rev-vdW-DF2 gives the band of the Si-H stretch of SiH bonded to three Si (2 modes per cell) at the reacting site before the step SiH2Cl2(g) → SiH2Cl* + Cl* (at two bonded surface atoms (bare Ge and bare Ge)) on (110)-oriented silicon with hydrogen surface termination outside the reaction site (1.3 nm² cell) a harmonic wavenumber (intensity-weighted mean) of 2064 cm-1.
PBEsol at r²SCAN's lattice gives the C–C complex (C_O–C_Si) in alpha-quartz silicon dioxide (charge +1, C1 symmetry, local vibrational mode: the 2nd highest of 3, shared by the defect's C and C) (remark: its lab check passed, but had no case like this) a harmonic wavenumber of 1464 cm-1.
HSE06 at r²SCAN's lattice predicts that the Si–Ti complex (Si_N–Ti_Si) in beta-silicon nitride (charge +3, Cs symmetry, local vibrational mode: the 3rd highest of 4, mostly of atoms other than the defect's Si, in a phonon gap) (remark: its lab check passed, but had no case like this) has a harmonic wavenumber of 800 cm-1.
RPBE at r²SCAN's lattice predicts that the In–N complex (In_Hf–N_O) in monoclinic hafnia in P21/c (charge +3, at a 3-fold site of O, C1 symmetry, local vibrational mode: the highest of 2) (remark: its lab check passed, but had no case like this) has a harmonic wavenumber of 1086 cm-1.
DFT (r2SCAN) predicts that interstitial H in 2H-MoS2 in P63/mmc (2H polytype, at the measured lattice, charge +1, C3v symmetry, local vibrational mode: the highest of 2, mainly a stretch of S-H) has a harmonic wavenumber of 2457 cm-1, a harmonic wavenumber (D in place of the defect's H) of 1765 cm-1 and a harmonic wavenumber (³⁴S in place of ³²S at an S 1.36 Å from the defect's H) of 2455 cm-1.
HSE06-D3(BJ) gives the band of the antisymmetric deformation of CH3 bonded to Si (6 modes per cell) at the reacting site after the step O-H* + SiMe3Cl → O-SiMe3* + HCl on hydroxylated α-Al2O3(0001) slab bearing 15.3 bridging OH per square nanometer of surface (1.4 nm² cell) (remark: such values missed their lab check in r2SCAN+rVV10; the product may have lower forms) a harmonic wavenumber (intensity-weighted mean) of 1475 cm-1.